Computed values

Calculations on an O atom (bonded to 1 In and 2 Ga; 3.10 Å from the defect) at an O vacancy (charge 0; the missing O was bonded to 2 Ga and 1 Zn; nearest metals Zn at 1.6 Å, Ga at 1.8 Å, Ga at 1.8 Å, Zn at 3.2 Å and In at 3.4 Å) in amorphous InGaZnO4 (cooled at 270 K/ps) with r2SCAN meta-GGA (remark: such values missed their lab check; a learned potential made the glass) yield a ¹⁷O quadrupolar coupling constant C_Q of 5.76 MHz and a η_Q of 0.17.